| crystal | space group | system | method | result |
|---|---|---|---|---|
| wurtzite GaN | P63mc, hexagonal | Ag substitutional on Ga, charge 0, spin 1, about Cs symmetry, nucleus: Ga with 4 N at 1.93 to 1.95 Å, 1.93 Å from the atom with the most spin, mean of 2 alike | r²SCAN on HSE06 geometries | quadrupole coupling eQVzz/h of ⁶⁹Ga 5.97 MHz; net spin on the atom (in its Voronoi cell) -0.003 electrons |
| monoclinic Ga2O3 | - | Zn–Mg defect pair (Zn(Ga)–Mg(Ga)), charge -1, spin 1/2, on the Ga site with 4 O at a mean 1.84 Å and the Ga site with 6 O at a mean 2.00 Å, about C1 symmetry, nucleus: Ga with 4 O at 1.83 to 1.86 Å, 3.3 Å from the atom with the most spin | hybrid DFT (HSE06) | quadrupole coupling eQVzz/h of ⁶⁹Ga -18.4 MHz; field-gradient asymmetry η 0.51; net spin on the atom (in its Voronoi cell) -0.002 electrons; net s spin on the atom (in its PAW sphere) -0.001 electrons; net p spin on the atom (in its PAW sphere) -0.002 electrons; net d spin on the atom (in its PAW sphere) 0.001 electrons |